DFT results

compound; symmetry; case; method; remark; result
V4ZnC2S; P-6m2; neutral Zn vacancy, 32-atom cell; PBEsol+DMFT; -; "largest persistent d-electron local moment in the paramagnet 0.168 Bohr magnetons; maximum instantaneous local moment of a d shell 1.822 Bohr magnetons"
PtSc6Se5; C2/m, no. 12; (010)-oriented surface, d_slab = 5.7 Å; r²SCAN; -; "average nearest-neighbor distance ⟨d_NN⟩ 2.619 Å; height difference between the highest and lowest nuclei in the film 4.020 Å; minimum nearest-neighbour distance 2.481 Å"
alpha-TeO2; P41212; Ga substituting for Te, 1 in 8; TASK; -; "total spin moment per cell 1 Bohr magnetons; largest local spin magnetic moment μ_spin 0.123 Bohr magnetons"
ordered WSe1.5Te0.5; P-6m2, no. 187; neutral tungsten-on-tellurium antisite, 48 atoms per supercell; HSE06; -; "calculated widest band gap in the vicinity of the Fermi level 0.624 eV; calculated HOMO-LUMO energy gap ΔE_HL 0.000 eV"
PtNi3; R-3m; (10-10) surface, 4.5 Å film; PET-OMat-S (machine-learned potential); -; specific surface energy 2.04 J/m²
LiCl2; P-1; Na substituting for Li, 1 in 8; evGW@r2SCAN; -; "calculated widest band gap in the vicinity of the Fermi level 7.146 eV; calculated HOMO-LUMO energy gap ΔE_HL 7.146 eV"
SnIrNb6; Pm-3, no. 200; antimony substituting for tin, 1 of 4 replaced; vdW-DF3-opt2; doubtful: it includes the strain energy of another functional's geometry; substitutional energy -0.01 eV
AgMg3Sr4; -; (110)-oriented slab, film thickness ~11 Å, plane indexed on the ordered lattice, Ba replacing the outermost Sr atoms; HSE06; -; workfunction 2.58 eV
β-MoB2; -; tungsten substituting for molybdenum, 1 of 8 replaced; optB88-vdW; doubtful: it includes the strain energy of another functional's geometry; substitutional energy 0.29 eV
Ca3PClBr2; P4/mmm, no. 123; -; HSE06; -; "shear modulus (VRH average) 26.48 GPa; VRH Young's modulus 65.01 GPa; elastic constant C11 93.11 GPa; elastic constant C12 15.19 GPa; elastic constant C13 13.36 GPa; elastic constant C33 87.81 GPa"
MoTa4; -; (001)-oriented slab, roughly 8 Å in thickness, a {100} face of the cubic parent, outermost tantalum substituted with vanadium; TM; -; calculated energy gap 0.00 eV
KAgF4; I4/mcm; neutral Ag vacancy, 24-atom cell, from the pure elements; MACE-MPA-0 (machine-learned potential); -; E_f 5.67 eV